Calculated properties

When gaseous SbH2Ph (name: dihydrido(phenyl)antimony) is calculated with binary-encounter-Bethe (BEB) theory on G0W0 levels//ωB97X-D3(BJ) (remark: not checked against measurements), the electron energy at the peak of the ionization cross section is 66 eV.
When gaseous ZnH(SMe) (name: hydrido(methanethiolato)zinc) is calculated with binary-encounter-Bethe (BEB) theory on G0W0 levels//ωB97X-D3(BJ) (remark: not checked against measurements), the electron energy at the peak of the ionization cross section is 70 eV.
We ran binary-encounter-Bethe (BEB) theory on G0W0 levels//ωB97X-D3(BJ) on gaseous SnCl2(NEt2) (name: dichloro(diethylamido)tin) (remark: not checked against measurements) and found that its electron energy at the peak of the ionization cross section is 68 eV.
When gaseous Me2S2 (name: dimethyl disulfide) is calculated with binary-encounter-Bethe (BEB) theory on G0W0 levels//ωB97X-D3(BJ) (remark: not checked against measurements), the electron energy at the peak of the ionization cross section is 65 eV.